Calculated properties

1. purple gold (AuAl2): PBEsol bulk elastic modulus 115 GPa
2. GeSi2N4 (space group Pm), -3% biaxial strain in the (100) plane: GFN1-xTB (tight binding) mean atomic volume 11.4 Å³ per atom